Simulation summary

* Hf in place of one Ti atom 3.1 Å below the Si/Ti-terminated TiSi(210) surface, axes b < c < a: r²SCAN+rVV10 on rescaled rev-vdW-DF2 geometries (remark: the same calculation in rev-vdW-DF2 missed its lab check on pure metals) Hf_Ti defect formation energy with chemical potentials from solid Hf and solid Ti -0.01 eV, energy of segregation from the corresponding site 5.1 Å deep to this site (negative if favorable) -0.09 eV
* single Ga-for-Ti substitution 1.1 Å under the mixed Si–Ti termination of Ti₅Si₃(0001): BEEF-vdW on rescaled rev-vdW-DF2 geometries (remark: the same calculation in rev-vdW-DF2 missed its lab check on pure metals) ΔE_sub (Ga from GaH₃(g) − 3/2 H₂(g), Ti to Ti(s)) 0.20 eV
* stepped Rh(211) with one Rh atom at a depth of 4.5 Å replaced by Mg: r²SCAN+rVV10 on rescaled rev-vdW-DF2 geometries (remark: the same calculation in rev-vdW-DF2 missed its lab check on pure metals; the slab may have a lower magnetic state) Mg_Rh defect formation energy with chemical potentials from solid Mg and solid Rh -0.59 eV
* Ag substituting for one Ti atom 4.2 Å below the (100) surface of TiN: RPBE on rescaled rev-vdW-DF2 geometries (remark: the same calculation in rev-vdW-DF2 missed its lab check on pure metals) Ag_Ti defect formation energy with chemical potentials from solid Ag and solid Ti 6.53 eV
* In in place of one Ti atom 4.2 Å below the Si-terminated C49-TiSi2(021) surface, axes a < c < b: rev-vdW-DF2 (remark: this method missed its lab check on pure metals; the real surface would probably be partly covered by its own adatoms) ΔE_sub (In from InH₃(g) − 3/2 H₂(g), Ti to Ti(s)) 3.12 eV
* Sc_Pt defect 4.6 Å below the Pt(111) surface: BEEF-vdW on rescaled rev-vdW-DF2 geometries (remark: the same calculation in rev-vdW-DF2 missed its lab check on pure metals) Sc_Pt defect formation energy with chemical potentials from solid Sc and solid Pt -4.20 eV
* Pt substituting for Ta in amorphous Ru₅₀Ta₅₀, mean over sites: PBEsol on r²SCAN geometries (remark: not checked against measurements; a learned potential made the glass; only 2 sites gave a value) site-substitution energy against elemental bulk Pt and Ta -0.32 eV
* Ag in place of one Ru atom 0.3 Å below the Ru(10-11) surface: r²SCAN+rVV10 on rescaled rev-vdW-DF2 geometries (remark: the same calculation in rev-vdW-DF2 missed its lab check on pure metals) Ag_Ru defect formation energy with chemical potentials from solid Ag and solid Ru 0.30 eV, energy of segregation from the corresponding site 4.4 Å deep to this site (negative if favorable) -1.54 eV